Calculated properties

DFT (r2SCAN) gives PbSrTl2Br6 [#146] a V/N of 39.0 Å3/atom.